First-principles data

β-Si3N4(0001) with 6.0 NH2 and 6.0 NH per nm², O atom (in C6O6W; bonded to C, and to Si of the surface) of reacted W(CO)6 (turned into C6H2NO6W (with NH2 from the slab, on Si)), coverage 0.67 per nm²
functional: HSE06 ΔSCF on r2SCAN+rVV10 geometries
remark: its lab check passed, but had no case like this; other products may be lower
E_B(O 1s) (adsorbate-free surface E_vac = 0, calibrated to one experimental line): 536.43 eV

hydroxylated alpha-phase Al2O3 (0001) with 15.3 × 10¹⁴ bridging OH groups per cm², surface O atom (bonded to 2 Al, and to Al of the adsorbate; accepting an H bond from O; level with the adsorbate-free surface's top heavy atom; one of 2 alike) beside the adsorbed product of the step O-H* + O-AlEt2* → (O)2AlEt* + C2H6 (earlier: AlEt3 monomer binds at O-H and loses Et as C2H6), θ = 0.73 nm⁻²
functional: HSE06 ΔSCF on r2SCAN+rVV10 geometries
remark: its lab check passed, but had no case like this; the product may have lower forms
E_B(O 1s) (adsorbate-free surface E_vac = 0, calibrated to one experimental line): 533.82 eV
O 1s binding energy shift relative to the substrate peak: -0.33 eV

TiO2(001) (anatase, hydroxylated, terminal OH at 4.7 nm⁻²), surface O atom (bonded to Ti, and to Ti of the adsorbate; 0.2 Å below the adsorbate-free surface's top heavy atom) beside the adsorbed product of the step O-H* + Ti(OiPr)4 → O-Ti(OiPr)3* + iPrOH, θ = 0.78 nm⁻²
functional: PBEsol ΔSCF on r2SCAN+rVV10 geometries
remark: its lab check passed, but had no case like this; the real surface's full reconstruction is left out; the product may have lower forms
E_B(O 1s) (adsorbate-free surface E_vac = 0, calibrated to one experimental line): 535.33 eV
O 1s binding energy shift relative to the substrate peak: -0.35 eV

(101) surface of α-cristobalite SiO2 with a single-silanol density of 4.9 nm⁻², surface O atom (bonded to Si, and to Si of the adsorbate; 0.1 Å above the adsorbate-free surface's top heavy atom) beside the adsorbed product of the step O-SiH(NMe2)2* + H → O-SiH(NMe2)* + HNMe2 (earlier: SiH(NMe2)3 binds at O-H and loses NMe2 as HNMe2), θ = 0.61 nm⁻²
functional: r2SCAN ΔSCF on r2SCAN+rVV10 geometries
remark: its lab check passed, but had no case like this; the product may have lower forms
E_B(O 1s) (adsorbate-free surface E_vac = 0, calibrated to one experimental line): 538.04 eV
O 1s binding energy shift relative to the substrate peak: 0.07 eV
O 1s BE shift from the substrate line (initial-state part only): 0.23 eV
final-state (screening) contribution to the O 1s binding energy shift from the substrate line: -0.16 eV

monoclinic HfO2(010) between Pt(111) electrodes, mean line of the regular O atoms 3 to 5.5 Å from the metal in the monoclinic HfO2(010) in a stack
functional: r2SCAN ΔSCF
remark: one small model of the interface; the oxide's binding energies are probably too high
O 1s core-electron binding energy (CEBE) from the Fermi level, with one-line calibration to experiment: 530.21 eV

Mo(110), with half a layer of O in threefold hollows (2×1), O atom (in C5H7O2; bonded to C, and to 3 Mo of the surface; one of 2 alike) of reacted acetylacetone (enol) (split into C5H7O2 (on Mo) and H (on Mo)), coverage 0.89 per nm²
functional: PBEsol ΔSCF on r2SCAN+rVV10 geometries
remark: its lab check passed, but had no case like this; other products may be lower
O 1s core-level binding energy (CLBE, Fermi-level reference, aligned to one measured peak): 532.46 eV

Si(100)-(2×1), with one H on each dimer atom, O atom (in C6H15O3Si; bonded to C and Si; one of 3 alike) of the adsorbed product of the step Si-H* + Si(OEt)4 → Si-Si(OEt)3* + EtOH, coverage 0.85 per nm²
functional: r2SCAN ΔSCF on r2SCAN+rVV10 geometries
remark: its lab check passed, but had no case like this; the product may have lower forms
E_B(O 1s) (adsorbate-free surface E_vac = 0, calibrated to one experimental line): 536.58 eV

hydroxylated m-HfO2(-111) with terminal and bridging OH coverages of 2.3 and 2.3 nm⁻², surface O atom (bonded to 3 Hf, and to Si of the adsorbate; 1.2 Å below the adsorbate-free surface's top heavy atom) beside intact adsorbed SiF4, θ = 0.76 nm⁻²
functional: r2SCAN ΔSCF on r2SCAN+rVV10 geometries
remark: its lab check passed, but had no case like this
E_B(O 1s) (adsorbate-free surface E_vac = 0, calibrated to one experimental line): 535.79 eV
O 1s binding energy shift relative to the substrate peak: 0.58 eV
O 1s BE shift from the substrate line (initial-state part only): 0.02 eV
final-state (screening) contribution to the O 1s binding energy shift from the substrate line: 0.56 eV